Calculations on the (010) surface of Y4InTe3 [Cmmm] with r2SCAN meta-GGA yield a ΔE_ads of undissociated H2 at the r²SCAN level of -0.20 eV. With r2SCAN meta-GGA, we obtain for the (001) surface of tetragonal scheelite BiVO4 [I41/a] a specific surface energy of 0.43 J m-2.